Calculated properties

compound; symmetry; system; theory; remark; result
(111)-oriented silicon passivated with one hydrogen atom on each topmost atom; -; ordered monolayer of the alkene C14H28 (Si-H* + R-CH=CH2 → Si-CH2CH2R*, R = dodecyl), Γ = 5.21 molecules nm⁻², 2/cell; r²SCAN+rVV10 on rev-vdW-DF2 geometries; not checked against measurements; average reaction energy per adsorbate (uncoated surface and gas as reference, negative = favourable) -1.87 eV
InGaZnO4; P2/m; Co on Ga's site, Ga and Zn ordered in rows, charge +1, spin 3/2, about Cs symmetry, nucleus: Zn with 4 O at 1.97 to 2.01 Å, 3.36 Å from the atom with the most spin, mean of 2 alike; r²SCAN on HSE06 geometries; "the ground state is unsure; the sign means little, as η is near 1"; ⁶⁷Zn electric quadrupole coupling e²qQ/h 9.47 MHz
HF2⁻-mediated Si–Ge bond scission in the SiGe model cluster SiHF2-GeH3 in water; -; 3 added explicit waters, c(etchant) = 1 mol/L, along the associative path; ωB97M-V/SMD//B3LYP-D4; "this method missed its lab check; in ωB97M-V/SMD it lies below a neighboring minimum, so is no barrier from that side"; "Gibbs free energy of the first transition state (Si-F bond formation) relative to the separated reactants at 25 °C 18.0 kJ/mol; ΔG(TS4) vs. separated reactants (H transfer, 25 °C) -11.3 kJ/mol"
a free-standing (111) film of 5 cation layers cut from polar orthorhombic (Pca21) ZrO2; -; polar axis c, 1×2 cell, with 1 × (OH⁻ added on the positive face and H⁺ added on the negative face) per 92 Å² cell; PBEsol on r²SCAN+rVV10 geometries; "not checked against measurements; sensitive to the arrangement of H"; vacuum level offset ΔE_vac (positive polar face minus negative polar face) -0.67 eV
bare Co(0001); -; ordered monolayer of the thiol C11H24OS (R-SH → RS* + ½ H2, R = 11-hydroxyundecyl), 5.44 molecules per nm², 2 per cell; rev-vdW-DF2; this kind of calculation missed its lab check; monolayer thickness d between the uppermost atoms of the uncoated substrate and of the molecules, neglecting H 15.7 Å
non-crystalline Al2O3 with 7.2 surface OH groups per square nanometer; -; tetrakis(ethylmethylamido)hafnium adsorbed, in-plane cell area 2.22 nm², pressure of the gas 10 Pa; transition-state theory on rev-vdW-DF2//r²SCAN+rVV10; "not checked against measurements; includes a surface proton's move; one patch of a glass that a learned potential made; the slab has a lower form"; log10 θ_mol,eq (fractional, non-reactive) at 250 °C -6.7
periodic (100) heterostructure of rutile-structured TiO2 and GeO2; -; 2 and 1 cation planes in turn, stress-free, space group Pnnm, the ideal rutile cell's axes, single domain at 0 K and fixed strain; r²SCAN+rVV10 with PBEsol's Born charges and ε∞; "this method missed its lab check; undoped rutile TiO2 comes out much too soft"; "dielectric constant perpendicular to the layers from a finite difference between ±1 MV/cm 36.0; polarization change ΔP⊥ under 1 MV/cm applied normal to the layers 3.10 μC/cm²; capacitive energy density with an electric field of 1 MV/cm across the layers 1.55 J/cm³"
surface reaction SiClOCH(CH2N(CH3)2)(CH3)(ads) → dmap(ads) + SiCl(ads) on Ni/Si-terminated NiSi(111); -; dmap: 1-dimethylamino-2-propoxide; RPBE//rev-vdW-DF2; "the saddle has no imaginary mode on a rigid slab; the barrier may be too low, as DFT didn't follow the whole path"; activation energy from the adsorbed reactant 0.39 eV
fluorite CoSi2 Σ11 (113)[1-10] symmetric tilt boundary with Mn replacing Co; -; solute concentration per unit boundary area: 1.07 nm⁻²; r²SCAN; not checked against measurements; segregation energy from the same sort of site in bulk CoSi2 (negative if bound) at the most stable site -1.11 eV
SiCl4(ads) on clean Mo(110); -; coverage 0.89 per nm², reacted: split into SiCl (on Mo) and 3 × Cl (on Mo), 3 Si-Cl bonds opened; r²SCAN+rVV10; "this method missed its lab check; other products may be lower"; E_ads for reactive adsorption from the gas phase (negative if exothermic) -6.09 eV
2H-WSe2; P63/mmc; Re on W's site; HSE06; -; "nearest-neighbor Re-Se distance (charge state 0) 2.47 Å; Δr(Re) from the lattice site, q = 0 0.17 Å; nearest-neighbor Re-Se distance (charge state -1) 2.44 Å; Δr(Re) from the lattice site, q = -1 0.33 Å"
elementary step H2* + Cl* → HCl* + H* on TaSi2(10-12) with Si termination; -; -; harmonic transition-state theory on optB88-vdW//rev-vdW-DF2; the same calculation in rev-vdW-DF2 missed its lab check on barriers; "log10 of the site-normalized forward rate constant in s⁻¹ at unit coverages, 200 °C -2.0; log10 of the site-normalized forward rate constant in s⁻¹ at unit coverages, 300 °C -0.1; log10 of the site-normalized forward rate constant in s⁻¹ at unit coverages, 400 °C 1.3; log10 of the reverse rate coefficient in s⁻¹ per surface site at 300 °C, for unit coverages of the reacting species 9.2"
loss of a C atom from COH* to the Ni(111) surface, leaving OH* + C*; -; -; rev-vdW-DF2; -; "carbon-oxygen distance in the activated complex (bond being broken) 1.96 Å; magnitude of the imaginary vibrational wavenumber at the saddle point, slab kept rigid 310 1/cm; net adsorbate charge at the transition state from Bader analysis -0.71 e; zero-point energy correction to the forward activation energy -0.05 eV"
magnesium-doped tetragonal Hf0.5Zr0.5O2 (space group P42/nmc) with Mg on 3.12% of its cation sites and compensating vacancies on 1.56% of its O sites; -; +2% biaxial strain relative to the polar phase's (111) plane, lowest-energy orientation for this phase, one Zr16Hf15MgO63 SQS cell; r²SCAN+rVV10; "this method missed its lab check; the tetragonal cell is distorted, and is tetragonal only on average"; "mean static k value at fixed strain 28.2; out-of-plane static dielectric constant (constant strain, fourfold axis ~55° from the surface normal) 27.0; minimum principal value of the static relative permittivity tensor at fixed strain 19.9; intermediate principal static dielectric constant (strain-clamped) 30.9; highest principal component of the static clamped-strain permittivity 33.9"
gaseous TiClI; -; name: chloroiodotitanium; r²SCAN-D4//ωB97X-D3(BJ); "not checked against measurements; a ground state's spin is unsure"; adiabatic EA 1.58 eV
gas-phase reaction TaH3Cp2 → TaHCp2 + H2; -; -; a collision-limit estimate on ωB97M-V//PBE0-D3(BJ) with Lindemann falloff; "not checked against measurements; the products need a change of spin"; common logarithm of an upper bound to k in s⁻¹ at 300 °C, N2 bath gas at 100 Pa 5.8
gaseous [GaCl2(NEtMe)]2; -; -; PBE0-D3(BJ); -; "electric dipole moment 1.18 D; energy of the highest-lying occupied molecular orbital -8.26 eV; computed frontier orbital energy gap 7.49 eV; E_ZPVE 606.0 kJ/mol; standard molar entropy S°_m(298 K) 618 J/(mol K); harmonic wavenumber of the strongest infrared band 432 1/cm"
initially unpassivated tungsten (110) surface with chlorine adsorbed to an areal density of 14.2 atoms/nm²; -; removal of one surface atom as WCl4(g), cell area 0.85 nm²; RPBE//r²SCAN+rVV10; "not checked against measurements; a rebuilt layer, which a real surface needn't reach; an upper bound"; energy cost of removal at the easiest site found, with any ligands abstracted from the surface -0.18 eV
non-crystalline SiO2 carrying 4.1 OH per nm² of surface; -; "surface O atom (bonded to Si, and to Si of the adsorbate; 0.5 Å below the adsorbate-free surface's top heavy atom) beside the adsorbed product of the step O-H* + SiH3(NSi2H6) → O-SiH2(NSi2H6)* + H2, coverage 0.69 × 10¹⁴ cm⁻²"; r²SCAN+rVV10; "one small patch, and a learned potential made the glass; the surface is metastable, as it has a lower form; the product may have lower forms"; "bonded O–Si distance 1.61 Å; distance from surface O to the bonded Si atom of the adsorbate 1.64 Å"
near-interfacial O_i defect in an a-SiO2/a-InGaZnO4 stack; -; 1.7 Å into the amorphous InGaZnO4 from interface 2, bonded to 1 O at charge +2, bonded to 1 Ga + 1 In + 1 Zn at charge -2; HSE06; one site in one model; "net spin magnetic moment in charge state -1 1 Bohr magnetons; minimum bond length at the O atom (O–Ga bond), charge state -1 1.964 Å; IAO charge on the oxygen atom (q = -1) -0.62 e; highest Hirshfeld atomic spin density, on O, q = -1 0.70 Bohr magnetons"
amorphous indium-zinc oxide (2:1 In:Zn); -; O atom (bonded to 3 In and 2 Zn at 2.11 to 2.32 Å), undefected host, quenched structure no. 1; r²SCAN with semicore states; "such values missed their lab check; a learned potential made the glass; the sign means little, as η is near 1"; ¹⁷O quadrupolar coupling constant C_Q 1.96 MHz
interstitial Ni in a-SiN:H with 20 at.% H; -; midgap Fermi level; HSE06 on r²SCAN geometries; "not checked against measurements; the glass is a bond-switching model"; preferred charge state 1 e
CF3 adsorption complex on Si0.5Ge0.5(100)-(2x1) at an hydrogen coverage of one atom per dimer atom; -; coverage 0.82 per nm², reacted: CHF3 (with H from the surface, unbound); ωB97M-V//r²SCAN+rVV10; "not checked against measurements; one random arrangement of the alloy; other products may be lower"; E_ads for reactive adsorption from the gas phase (negative if exothermic) -1.77 eV
clean copper (111) surface; -; isopropanol adsorbed, supercell area of 0.88 nm²; transition-state theory on r²SCAN+rVV10; -; "Arrhenius Ea for molecular desorption at 250 °C 0.62 eV; log10(A_des / s⁻¹) for molecular desorption at 250 °C 16.2; lg(k_des/s⁻¹), molecular desorption, T = 150 °C 8.8; lg(k_des/s⁻¹), molecular desorption, T = 250 °C 10.2; lg(k_des/s⁻¹), molecular desorption, T = 350 °C 11.2; lg(k_des/s⁻¹), molecular desorption, T = 450 °C 11.8"
amorphous InGaZnO_x (In/Ga/Zn molar ratio 2/1/3); -; "O atom (bonded to 2 In and 1 Zn; to 2 In and 2 Zn without the defect; 2.73 Å from the defect) at an O vacancy holding two H (charge 0; as two H on metals; the missing O was bonded to 1 In, 1 Ga and 2 Zn; nearest metals Ga at 1.9 Å, Zn at 2.1 Å, Zn at 2.1 Å, In at 2.4 Å and Zn at 3.3 Å)"; r²SCAN; "such values missed their lab check; a learned potential made the glass"; "¹⁷O quadrupolar coupling constant C_Q 4.96 MHz; η (EFG) 0.15"
gaseous HfCpH3; -; name: (cyclopentadienyl)trihydridohafnium; B2GP-PLYP-D3(BJ)//ωB97X-D3(BJ); not checked against measurements; "IP_vert 9.78 eV; first adiabatic ionization energy (cation relaxes to a rearranged structure) 7.95 eV; vertical electron affinity EA_v 0.07 eV; adiabatic EA 0.29 eV; anion vertical detachment energy 0.50 eV"
gas-phase reaction InCl2(NEt2) → InCl2(NHEt) + C2H4; -; -; ωB97M-V//PBE0-D3(BJ); "not checked against measurements; the program warned about an electronic state"; "Δ‡H at 298 K (one step) 284.4 kJ/mol; ΔG‡ (298 K, 1 bar), one step 283 kJ/mol; ΔG‡ (500 K, 1 bar), one step 283 kJ/mol; ΔG‡ (700 K, 1 bar), one step 282 kJ/mol"
NaPd3H2; Cmmm; structure optimized with r2SCAN, axes chosen so that b > a > c; r²SCAN; -; "Sharvin conductance per unit area through the (001) plane 0.625 ×10¹⁵ S/m²; Sharvin conductance per unit area through the (100) plane 0.371 ×10¹⁵ S/m²; Sharvin conductance per unit area through the (010) plane 0.446 ×10¹⁵ S/m²; Sharvin conductance per unit area through the (110) plane 0.375 ×10¹⁵ S/m²; Sharvin conductance per unit area through the (101) plane 0.586 ×10¹⁵ S/m²; Sharvin conductance per unit area through the (011) plane 0.604 ×10¹⁵ S/m²"
clean (10-10)-oriented slab of wurtzite ZnO; -; ligand transfer O* + Htfac → O-H* + tfac* (tfac = trifluoroacetylacetonate), which hands tfac to a top Zn atom (originally bonded to 3 O), cell area 1.34 nm²; HSE06-D3(BJ)//r²SCAN+rVV10; "not checked against measurements; a higher saddle may lie on the way; a lower path may exist; the saddle covers only a later part of the step; the saddle covers only part of the step; the saddle may be that of another motion"; activation barrier in the reverse direction 0.32 eV
gaseous Al(OAc)3; -; -; PBE0-D3(BJ); -; "d_Al-O (central atom-ligand bond) 1.917 Å; q_IAO of the central Al 1.44 e; net Bader charge on the Al center 2.56 e"
β-Si3N4(0001) surface with 6.0 NH2 and 6.0 NH groups per nm²; -; "Al atom (in CH5AlN; bonded to N and C, and to 3 N of the surface) of the adsorbed product of the step N-AlMe2* + NH3 → N-AlMe(NH2)* + CH4 (earlier: AlMe3 monomer binds at N-H and loses Me as CH4), coverage 0.67 × 10¹⁴ cm⁻²"; r²SCAN+rVV10; the product may have lower forms; "bonded Al–N distance 1.87 Å; bonded Al–C distance 2.00 Å; shortest Al–N bond length to the surface 1.88 Å; max. Al-N bond length (adsorbate-substrate) 2.24 Å; height above the topmost non-hydrogen atom of the adsorbate-free surface 0.2 Å"
gaseous CrOF4⁻; -; doublet, anion of: tetrafluorooxochromium; ωB97X-D3(BJ); -; "distance between Cr and O 1.522 Å; distance from central Cr to ligand F 1.795 Å; smallest angle between two Cr–F bonds at the same Cr atom 85 °; largest ∠F–Cr–F 147 °; narrowest F–Cr–O angle 106 °; θ_max(F–Cr–O) 107 °"